r2SCAN+rVV10 predicts that Rb2SnI3Br [Immm] has a hole mass (along b) of 0.071 m_e and a hole mass (along a) of 0.12 m_e.